Simulation summary

With harmonic transition-state theory on optB88-vdW//rev-vdW-DF2, we obtain for the reaction Al(acac)I2* → Al(acac)I* + I* on Al-terminated Ni2Al3(10-11) (acac: acetylacetonate) (remark: the same calculation in rev-vdW-DF2 missed its lab check on barriers; no saddle, as the path falls straight to the products) a base-10 logarithm of the forward reaction rate constant in s⁻¹ at 200 °C of 11.8, a base-10 logarithm of the forward reaction rate constant in s⁻¹ at 300 °C of 11.9, a base-10 logarithm of the forward reaction rate constant in s⁻¹ at 400 °C of 12.0, a log10 of the reverse reaction rate per site in s⁻¹ at unit coverages and 300 °C of 5.6 and a common logarithm of the reaction probability per molecule striking the surface from the gas at 300 °C of 0.0.
With ωB97X-D3(BJ), we obtain for the gas-phase protonolysis TS for GeH4 + CH3C(O)OH → GeH3OC(CH3)(O) + H2 (reaction path with 2S+1 = 1) a hydrogen–hydrogen separation in the developing bond of 0.95 Å and a Mayer bond order of the forming H-H bond of 0.52.
Calculations on RhF6* + Al* → RhF5* + AlF* over Rh(111) at an Al precoverage of 11.9 per nm² (periodic surface cell of 1.01 square nanometres) with rev-vdW-DF2 (remark: this method missed its lab check on clean surfaces' barriers; the search may have missed a lower arrangement of the layer; the saddle is mainly another motion than the bond's breaking; further bonds break past the saddle) yield a ΔΔE_TS (covered − clean, each vs. gas phase) of -3.89 eV.
Calculations on an ordered monolayer of the phosphonic acid C12H27O3P (R-PO(OH)2 → RPO3H* + ½ H2, R = dodecyl) on (111) face of bare nickel (areal density 4.81 nm⁻², 1-molecule supercell) with optB88-vdW on rev-vdW-DF2 geometries (remark: not checked against measurements; noisy by about 0.05 eV) yield a work function Φ of the uncoated substrate of 5.39 eV.
With RPBE on r²SCAN geometries, we obtain for platinum in place of an titanium atom in amorphous TiSi (averaged over sites) (remark: not checked against measurements; a learned potential made the glass; sites were chosen for an easy hop of the host's atom) a vacancy-mediated migration barrier into an adjacent Ti vacancy of 0.55 eV.
With HSE06-D3(BJ)//r²SCAN+rVV10, we obtain for the reaction O-SiH2(NHtBu)* + H2O2 → O-SiH(NHtBu)(OH)* + H2O (oxidant's insertion; following O-H* + SiH2(NHtBu)2 → O-SiH2(NHtBu)* + tBuNH2; the grafted Si is bonded to one O of the surface) on α-cristobalite SiO2(101) surface with 4.9 single silanol groups/nm² (computational cell spanning 1.63 nm^2) (remark: not checked against measurements) a reactant adsorption energy (negative if bound) of -0.74 eV, a final-state energy with the by-product desorbed, referenced to the isolated reactants of -4.72 eV, an energy of the separated products relative to the separated reactants for the best site identified of -4.91 eV, an energy change on going from infinitely separated reactants to surface-bound products, before any desorb of -5.46 eV and a desorption energy E_des of the gaseous product of 0.74 eV.
Calculations on the band of the O-H stretch of weakly hydrogen-bonded OH bonded to two Zn (one mode per cell) at the reacting site before the step O-SiH3* + H2O → O-SiH2(OH)* + H2 (earlier: SiH3(NiPr2) binds at O-H and loses NiPr2 as HNiPr2) on a-InGaZnO4 terminated by OH at an areal density of 6.9 nm⁻² (slab model with a cell area of 1.2 nm²) with rev-vdW-DF2 (remark: not checked against measurements; one small patch, and a learned potential made the glass) yield an integrated IR absorption intensity per cell, polarised along the surface normal of 16 km/mol.
Calculations on an In atom (bonded to 5 O; 3.16 Å from the defect) at an O vacancy (charge 0; the missing O was bonded to 3 In; nearest metals In at 1.7 Å, In at 2.3 Å, In at 2.5 Å, In at 3.0 Å and In at 3.2 Å) in amorphous In-Zn-O with In:Zn = 2:1 with DFT-r2SCAN (remark: not checked against measurements; a learned potential made the glass; the structure isn't a minimum in HSE06; with the core hole its sign may differ) yield an initial-state In 1s core-level binding energy shift relative to the In average in the defect-free film of 0.41 eV and an In 1s binding energy shift in the initial-state approximation, relative to the same atom without the defect of -0.10 eV.
Calculations on the reaction Ni(CH2CHCH2)(Cp)* → Ni(CH2CHCH2)* + (Cp)* on Ni/Si-terminated NiSi(111) precovered with 3.5 CH3 per nm² (1.16 nm² cell) with RPBE//rev-vdW-DF2 (remark: the layer rearranges into a higher form than its reference, and a lower one may exist; the barrier may be far too high, as the path may not begin at the reactant's lowest pose; the reactant is unbound in this method, so this means little) yield a transition-state energy relative to the adsorbed reactant of 1.09 eV.
With ωB97M-V/C-PCM//B3LYP-D4, we obtain for the wet-etch step in which F⁻ cleaves the Si-O bond of Si(CH2NH2)(OH)2-OSiH3, a cluster representing a low-κ film or a silane monolayer, in aqueous solution (3 added explicit waters, c(etchant) = 1 mol/L, associative path instead of the lowest path located) (remark: this method missed its lab check) an activation free energy at 25 °C (largest rise from the reactants or any earlier minimum) of 64.8 kJ mol⁻¹.
Calculations on the gas-phase dissociation Hf(allyl)(NMe2)3⁻ → Hf(allyl)(NMe2)2⁻ + NMe2 with ωB97M-V//ωB97X-D3(BJ) (remark: not checked against measurements) yield a dissociation energy D_0 of 3.23 eV.
With DFT-HSE06, we obtain for Ga-site Ru (RuGa) in Al1 Ga1 Sb2 in P-4m2, #115 (chemically ordered alloy, elemental reservoirs (Δμi = 0 for all species)) (remark: a hybrid suits this metal reservoir poorly; not checked against measurements) a formation energy for EF in the middle of the band gap of 2.16 eV, a lowest-formation-energy charge state at midgap of 0.00 e, an E_f(q = +1, EF = E_VBM) of 1.76 eV, an E_f(q = 0, EF = E_VBM) of 2.16 eV, an E_f(q = -1, EF = E_VBM) of 2.90 eV and an E_f(q = -2, EF = E_VBM) of 3.95 eV.
Calculations on the reaction Si-N + CH3OH → Si-OCH3 + H-N of one molecule with one Si-N bond in amorphous phase of Si2N2O (at one 1.74 Å bond picked for a low product, with the attacked Si bonded to 1 O and 3 N, and the leaving N to 3 Si at angles of 115° and 121° to the bond, with the molecule beside it, before it reacts) with r²SCAN+rVV10 (remark: a learned potential made the glass; other bonds change too) yield a net Bader charge of the silicon atom under attack of 3.09 e, a q_Bader(leaving N) of -2.28 e, a Bader charge of the oxygen from the molecule of -1.33 e and a Bader charge on the transferred H atom of 0.66 e.
With r²SCAN+rVV10, we obtain for Li-Zr co-doped wurtzite GaN with 8.33% Li and 16.7% Zr on the cation sites (cell relaxed to zero stress, single Ga36Zr8Li4N48 SQS, all units switched together via the layered hexagonal phase) (remark: not checked against measurements) a barrier height for polarization switching of 261.6 meV per formula unit, a ΔE between final and initial polarization states, E_final − E_initial, with dopants kept on their original sites of 3.0 meV per formula unit and a ½ΔP on switching, c-axis component of 121.6 μC/cm2.
Calculations on a surface Ti atom (bonded to 8 Si, and to F of the adsorbate; 0.1 Å above the adsorbate-free surface's top heavy atom; one of 3 alike) beside reacted TaF5 (split into F4Ta (on Si and Ti) and F (on Ti)) on clean (001)-oriented C54 TiSi2 surface (0.64 nm⁻² coverage) with r²SCAN ΔSCF on r²SCAN+rVV10 geometries (remark: its lab check passed, but had no case like this; the thin slab distorts; the surface is metastable, as it has a lower form; its calibration, in a metal, may not carry over; other products may be lower) yield an EB(Ti 2p3/2) (EF = 0, calibrated to one experimental line) of 454.17 eV.
With G0W0@r²SCAN + r²SCAN+rVV10 relaxation energies, we obtain for W in an interstitial position (W_i) in cristobalite-like GeSe2 in I-42d, #122 (remark: a lower state may be missing; spin-orbit coupling matters here, and is left out; less sure for a partly filled d or f shell; a charge may not be stable; not converged with the cell's size; not checked against measurements) an acceptor level (0/1−) above Ev of 1.94 eV and a transition level (3−/4−) above Ev of 2.50 eV.
Calculations on an O atom (bonded to 2 In and 2 Ga; 3.84 Å from the defect) at interstitial H (charge -1; as H on metal; nearest metals Ga at 1.7 Å, In at 2.0 Å, Ga at 2.6 Å, In at 3.6 Å and Ga at 3.7 Å) in amorphous In-Ga-O with In:Ga = 3:1 with LAK on r²SCAN geometries (remark: such values missed their lab check; a learned potential made the glass; usually not the lowest form at this charge) yield a nuclear quadrupole coupling constant C_Q of ¹⁷O of -3.05 MHz.
Calculations on the band of the bend of SiH bonded to three Si (2 modes per cell) at the reacting site before the step H* + H* → H2(g) (at neighbouring atoms of two dimers in one row (Si-H and Sn-H)) on Si(001)(2×1)-H (slab model with a cell area of 2.4 nm²) with r²SCAN+rVV10 (remark: not checked against measurements) yield an integrated IR absorption intensity per cell, polarised along the surface normal of 0.2 km/mol.
Calculations on Si-site Co (CoSi) in Mo1 Si2 in I4/mmm, #139 with DFT-r2SCAN (remark: not checked against measurements; may not be converged with the cell's size) yield a solution energy of Co relative to bulk Co and bulk Si of 1.96 eV.
Calculations on F on O's site next to Sc on Zr's site in monoclinic ZrO2 in P21/c (charge +1, spin 1/2, on the O site with 3 Zr at a mean 2.09 Å, about C1 symmetry, nucleus: O with 3 Zr at 2.05 to 2.17 Å, 2.74 Å from the atom with the most spin) with DD-PBE0 on HSE06 geometries yield an a_iso(¹⁷O) of -5.95 MHz, an axial component of the ¹⁷O hyperfine tensor, (A∥ − A_iso)/2 of -7.90 MHz, an eQV_zz/h at the ¹⁷O nucleus of 0.78 MHz and a net spin within the atom's Voronoi cell of 0.045 electrons.
With r²SCAN+rVV10, we obtain for a magnesium adatom on ruthenium (0001) (no reaction with the surface) (remark: this method missed its lab check; the program warned about an electronic state) an energy required to remove the adatom from the surface to vacuum as a free atom of 2.70 eV.
Calculations on the reaction Al(C2H5)3* → Al(C2H5)2* + C2H5* on Al-terminated θ-CuAl2(001) precovered with 2.2 Me-amd per nm² (1.83 nm² cell, Me-amd: N,N'-dimethylacetamidinate) with optB88-vdW//rev-vdW-DF2 (remark: the same calculation in rev-vdW-DF2 missed its lab check on clean surfaces' barriers; the layer has a lower arrangement that the search missed; the barrier may be too high, as the path starts above the reactants' lowest state; the saddle has no imaginary mode on a rigid slab; the layer rearranges into a higher form than its reference, and a lower one may exist) yield a transition-state energy referenced to the vapour-phase reactant of -0.82 eV.
With HSE06 ΔSCF on r²SCAN+rVV10 geometries, we obtain for a surface Zn atom (bonded to 2 O and 2 F, and to O of the adsorbate; 2.6 Å below the adsorbate-free surface's top heavy atom) beside intact adsorbed acetic acid on fluorinated w-ZnO(10-10), 11.9 F nm⁻² (0.75 nm⁻² coverage) (remark: its lab check passed, but had no case like this; the surface is metastable, as it has a lower form; its calibration, in a metal, may not carry over) a binding energy Eb of the zinc 2p3/2 level with respect to the vacuum level of the surface without adsorbates (calibrated to one measured line) of 1028.62 eV.
With r²SCAN+rVV10, we obtain for a shorted thin-film capacitor of wurtzite-structured ZnO(0001) with N-terminated VN(111) as top and bottom electrodes (film thickness 8 cation planes, misfit strain taken up by rock-salt VN, sharp interfaces, no domain walls, P directed away from the interface at plane 1) (remark: not checked against measurements; an electrode reconstructed) a mean Bader charge per cation in cation plane 1 of 1.27 e, a mean Bader charge per cation in cation plane 2 of 1.27 e, a mean Bader charge per cation in cation plane 3 of 1.27 e, a mean Bader charge per cation in cation plane 4 of 1.27 e, a mean Bader charge per cation in cation plane 5 of 1.27 e and a mean Bader charge per cation in cation plane 6 of 1.27 e.
With RPBE//rev-vdW-DF2, we obtain for the step Ru(c-CH2CHCHCHCHCH)(CO)3(ad) → Ru(CO)3(ad) + c-CH2CHCHCHCHCH(ad) at the Al/Ru-terminated (110) face of RuAl (remark: this method puts whole depositions too far uphill; a ligand is bound by another atom than usual) a surface reaction energy ΔE, each adsorbate in its own cell of -0.80 eV.
With ωB97M-V/SMD//B3LYP-D4, we obtain for the intermediate in the aqueous cleavage of the Si-N bond of Si(OPO(OH)2)(OH)2-NHSiH3 (a cluster model of nitride in phosphoric acid) by HF2⁻ with NH4⁺ (3 further explicit waters, etchant at 1 mol/L, its parts already together, associative path; at this point: adduct) a Wiberg bond index (WBI) for the Si-N bond to the departing group of 0.42, a net atomic charge of the silicon centre from intrinsic atomic orbitals of 1.90 e, an IAO charge q(N) of the leaving atom of -0.94 e and a Si-F Wiberg bond order (new bond) of 0.49.
With HSE06 ΔSCF, we obtain for an In atom (bonded to 4 O at 2.15 to 2.28 Å; 1.9 Å from the defect's centre; 4.1 Å into the amorphous InGaZn4O7 from the interface) at an O vacancy (charge 0; 5.5 Å into the amorphous InGaZn4O7 from the interface) in a stack of a-HfO2/a-InGaZn4O7 stack (remark: atoms' shifts narrowly missed their lab check; one small model of the interface) an indium 3d binding energy minus its average over the interior of the amorphous InGaZn4O7 lacking the defect of -0.05 eV.
With DFT-r2SCAN, we obtain for the H-Cl pair (H_i–Cl_Se) in cubic ZnSe (charge 0, C2v symmetry, local vibrational mode: the 4th highest of 4) (remark: may lie within the host's longitudinal optical band) a fractional contribution of the defect's chlorine atom to the kinetic energy of the mode of 0.49, a fraction of the mode's kinetic energy on a Zn atom 2.37 Å from the defect's Cl atom (larger fraction of 2 such atoms) of 0.06, a mode KE fraction on one Zn at 2.37 Å from defect Cl (lower of 2 values) of 0.05, a fraction of the mode's kinetic energy on a Zn atom 1.69 Å from the defect's H atom (larger fraction of 2 such atoms) of 0.02, a mode KE fraction on one Zn at 1.69 Å from defect H (lower of 2 values) of 0.02 and a displacement angle θ relative to ⟨110⟩ (defect Cl) of 0 deg.
With DD-r²SCAN, we obtain for the Si-O pair (SiIn–OP) in zincblende InP in F-43m, #216 (lowest-energy configuration for each charge state) a transition level (2+/0) above Ev of 0.71 eV, a pressure coefficient of the (+2/0) charge transition level with respect to the valence band edge of -66 meV/GPa and a ∂(E_CBM − ε(+2/0))/∂P of 154 meV/GPa.
With r²SCAN+rVV10, we obtain for the band of the symmetric Mo-N stretch of N bonded to two C and two Mo (mixed with the motion of the slab's own bonds; one mode per cell) at the reacting site after the step SiMe3(NMe2) → SiMe3* + NMe2* on clean (110) surface of molybdenum (slab model with a cell area of 1.1 nm²) (remark: such values missed their lab check in r2SCAN+rVV10; the product may have lower forms) a harmonic frequency of 314 cm⁻¹ and a ν̃_harm with H replaced by ²H of 290 cm⁻¹.
Calculations on Al on Si's site with added H near the interface of nitrided SiO2 on the polar faces of 4H-SiC (depth 5.8 Å into 4H-SiC measured from interface 1, the (0001) Si face of 4H-SiC facing nitrided SiO2) with DFT-HSE06 (remark: one site in one model; one charge is only metastable; this method missed its lab check) yield a 0/-1 CTL referenced to the 4H-SiC VBM of 3.49 eV.
Calculations on the gas-phase ion-pair formation e⁻ + SiCl(NMe2)2 → Si(NMe2)2⁺ + Cl⁻ + e⁻ with CCSD(T)//ωB97X-D3(BJ) (remark: not checked against measurements) yield a thermochemical threshold Eth(0 K) of 6.83 eV.